Task: estimate the DFT (r2SCAN) result for Ru₄AlGe₃ in No. 123.
Answer: formation energy -0.37 eV/atom

Q: What does hybrid DFT (HSE06) give for TlPbFeF₆ in No. 143?
A: The calculated band gap is 3.78 eV.

Q: What does DFT (r2SCAN) give for Sr₂Pd₂Pt in No. 71?
A: The mean interband ε2 from 800 to 2500 nm is 24.

Task: estimate the DFT (r2SCAN) result for RhIr₅ in No. 123.
Answer: formation energy -0.01 eV/atom

Task: estimate the DFT (r2SCAN) result for Ni₁₂Ga₃As in No. 123.
Answer: electrons per atom (filled shells, Ni 3d) 8.8, band centre from the Fermi level (filled shells, Ni 3d) -2.03 eV, electrons per atom (filled shells, Ga 4s) 1.3, band centre from the Fermi level (filled shells, Ga 4s) -7.45 eV, electrons per atom (filled shells, Ga 4p) 2.5 and band centre from the Fermi level (filled shells, Ga 4p) -4.39 eV

Task: estimate the r²SCAN+rVV10 result for CsY5Te8 in C2/m.
Answer: nearest neighbours (Y–Te) 3.00 Å and nearest neighbours (Cs–Te) 4.04 Å

Q: What does DFT (r2SCAN) give for Rb₃TlTe₂O₈ in No. 164?
A: The formation energy is -1.35 eV/atom.

Q: What does DFT (r2SCAN) give for MnPt₂Zn in No. 123?
A: The wavelength (dip in reflectance) is 400 nm and the reflectance (dip in reflectance) is 46 %.

Q: What does DFT (r2SCAN) give for LaYPd2 in Amm2?
A: The shear modulus is 24.4 GPa, the Young's modulus is 66.3 GPa, the Poisson ratio is 0.36, the density is 7.64 g/cm³, the hydrostatic bulk modulus is 78.3 GPa and the universal anisotropy index is 0.39.

Task: estimate the r²SCAN + SOC result for ZnBeSe₂ in No. 8.
Answer: valence split off energy 0.39 eV, valence spin splitting 0.00 meV, valence spin splitting coefficient α 0.06 eV Å and conduction spin splitting 0.00 meV

Task: estimate the DFT (r2SCAN) result for ThB12H12 in Cc.
Answer: elastic constant (C44) 10.2 GPa, elastic constant (C55) 9.7 GPa, elastic constant (C66) 6.9 GPa, elastic constant (C15) 3.6 GPa, elastic constant (C25) -3.3 GPa and elastic constant (C35) 11.5 GPa

Q: What does hybrid DFT (HSE06) give for Fr₂AuO₂ in No. 139?
A: The calculated band gap is 1.04 eV.

Task: estimate the r²SCAN+rVV10 result for Cd₂GeBr₆ in No. 162.
Answer: electron mass (in the ab plane) 0.42 m_e and electron mass (along c) 0.43 m_e

Task: estimate the DFT (r2SCAN) result for U₃Cu₃Sn₄ in No. 220.
Answer: sizes of spin moments (with spin-orbit coupling, U) 2.20 μB

Q: What does r²SCAN+rVV10 give for ordered Hg₀.₅Cd₀.₅Se in No. 156?
A: The shear modulus is 13.0 GPa, the Young's modulus is 36.0 GPa, the Poisson ratio is 0.39, the density is 6.81 g/cm³, the hydrostatic bulk modulus is 53.3 GPa and the universal anisotropy index is 0.33.

Q: What does hybrid DFT (HSE06) give for Ba₃Si₂As₄ in No. 15?
A: The calculated band gap is 1.32 eV.

Task: estimate the DFT (r2SCAN) result for V₂In in No. 139.
Answer: field gradient Vzz (V) 2.45 ×10²¹ V/m², field gradient's asymmetry (V) 0.00, quadrupole coupling size (V) 3.08 MHz, highest NQR line (V) 0.660 MHz, field gradient Vzz (In) -11.8 ×10²¹ V/m² and field gradient's asymmetry (In) 0.00

Task: estimate the DFT (r2SCAN) result for Zr₃FeIr₂Ga₂Al in No. 8.
Answer: shear modulus 82.5 GPa, Young's modulus 211 GPa, Poisson ratio 0.28, density 9.67 g/cm³, hydrostatic bulk modulus 158 GPa and universal anisotropy index 0.16

Task: estimate the DFT (r2SCAN) result for Li(H₂SeO₃)(HSeO₃) in No. 7.
Answer: electron effective mass 2.70 m_e

Q: What does DFT (r2SCAN) give for Ca₂LaNi in No. 38?
A: The interband ε2 (0.5 eV) is 46, the interband ε2 (0.75 eV) is 47, the interband ε2 (1 eV) is 39, the interband ε2 (1.25 eV) is 23, the interband ε2 (1.5 eV) is 17 and the interband ε2 (2 eV) is 12.

Q: What does DFT (r2SCAN) give for YAu₈In₂ in No. 12?
A: The electrons per atom (filled shells, In 5p) is 2.4 and the band centre from the Fermi level (filled shells, In 5p) is -4.37 eV.

Task: estimate the r²SCAN+rVV10 result for La₁₀Bi₃Te₃ in No. 189.
Answer: unscreened plasma energy of free electrons 2.65 eV, least unscreened plasma energy over polarisations 2.10 eV, lowest plasmon 11.01 eV, plasmonic quality −ε1/ε2 at 633 nm 0.05, sunlight absorbed by an opaque piece 52 % and daylight through a 10 nm film 51 %

Q: What does DFT (r2SCAN) give for EuZn₁₁ in No. 141?
A: The elastic constant (C11) is 169 GPa, the elastic constant (C12) is 43.6 GPa, the elastic constant (C13) is 43.9 GPa, the elastic constant (C33) is 174 GPa, the elastic constant (C44) is 60.8 GPa and the elastic constant (C66) is 53.3 GPa.

Task: estimate the DFT (r2SCAN) result for Y₅Ru₂ in No. 15.
Answer: volume 26.1 Å³/atom

Q: What does DFT (r2SCAN) give for CeNdS₃ in No. 62?
A: The mean Bader basin volume (Ce) is 19.8 Å³, the mean Bader basin volume (Nd) is 18.8 Å³ and the mean Bader basin volume (S) is 27.4 Å³.

Q: What does DFT (r2SCAN) give for Mn₂Co₂NiIrAl₂ in No. 115?
A: The bulk modulus is 191 GPa.

Task: estimate the DFT (r2SCAN) result for Na₂LaIrH₈ in No. 164.
Answer: electron density of states mass 2.0 m_e, effective density of conduction states at 300 K 7.1e+19 per cm³, distance to the next conduction band 0.27 eV, hole mass 0.54 m_e, hole density of states mass 1.5 m_e and effective density of valence states at 300 K 4.4e+19 per cm³

Task: estimate the DFT (r2SCAN) result for Li₂SrOs₂O₇ in No. 139.
Answer: electron effective mass 0.85 m_e

Q: What does hybrid DFT (HSE06) give for YBiF₆ in No. 225?
A: The calculated least direct gap is 6.93 eV, the calculated band gap with spin-orbit coupling is 5.69 eV and the calculated least direct gap with spin-orbit coupling is 5.69 eV.

Task: estimate the DFT (r2SCAN) result for KB3SeO7 in P21/c.
Answer: electron mass (at 3° from a) 2.9 m_e and electron mass (at 3° from the normal to the ab plane) 38 m_e

Task: estimate the r²SCAN+rVV10 shifted to the HSE06 gap result for RbGeH in P21/m.
Answer: calculated onset above band gap 0.13 eV, onset of direct absorption at 10 per μm 1.82 eV and efficiency of an ideal solar cell 0.5 μm thick by direct absorption 27.9 %

Q: What does DFT (r2SCAN) give for CsK₂AlF₆ in No. 14?
A: The electrons per atom (filled shells, F 2p) is 5.8 and the band centre from the valence band top (filled shells, F 2p) is -1.18 eV.